crystal  space group  case  theory  remark  electronic DOS in a window of about ±0.4 eV centered on the Fermi energy [states/eV per atom]
ZrMoCN  P3, No. 143  tin at the zirconium position (3-fold site), substituted fraction x = 1/9  HSE06  -  0.296
Ti2Hf2MoC5  R-3m, No. 166  neutral hafnium vacancy, cell size N_atoms = 40  PBEsol  -  0.293
V2Pt3  I4/mmm  Ni substituting for Pt (next to 8 Pt and 4 V), 1 in 15  r2SCAN  -  0.765
La3Rh9B2Ge  P-3m1, No. 164  -  rev-vdW-DF2  -  0.577
Ca2PdZn7  C222, No. 21  -  PBEsol  doubtful  0.397
Ag4Cu  I4/mmm, No. 139  -  r2SCAN  -  0.252
Ta2Mo  C2/m  W substituting for Mo, 1 in 12  HISS  -  0.626
SrCaNiZn  R3m, No. 160  neutral calcium-on-zinc antisite, cell size N_atoms = 28  vdW-DF2  -  0.701